First-principles data

glassy InGaZnO4, In atom (with a share of the trapped electrons; neighbours O at 2.09, 2.20 and 2.22 Å; nearest metal Zn at 2.91 Å; 3.87 Å from the defect) at interstitial H (charge -1; as a hydroxyl; nearest metals Zn at 2.3 Å, Ga at 2.5 Å, Zn at 2.8 Å, Ga at 2.9 Å and Ga at 3.2 Å)
functional: r2SCAN
remark: such values missed their lab check, which had only other elements; a learned potential made the glass; it may ionize in a larger cell; metals trap two of the electrons, and in HSE06 such forms are almost never as stable as charge +1; includes a lasting rearrangement of the glass
QCC C_Q for In-115: 243 MHz
asymmetry parameter of the nuclear quadrupole interaction: 0.28